First-principles data

r²SCAN+rVV10 gives Tl₃NbSe₃S (R3m, rhombohedral) a Tl 6s PDOS per atom integrated over occupied states of 1.9, an occupied Tl 6s band center relative to the valence band maximum of -4.08 eV, a Tl 6p PDOS per atom integrated over occupied states of 1.0, a Nb 4d PDOS per atom integrated over occupied states of 3.9, a Se 4p PDOS per atom integrated over occupied states of 4.4 and an occupied Se 4p band center relative to the valence band maximum of -1.72 eV.
r²SCAN+rVV10 predicts that YIn₃Te₄ (yttrium indium telluride) (R3̄m, rhombohedral) has a N(EF) including spin-orbit coupling of 0.21 per eV per atom.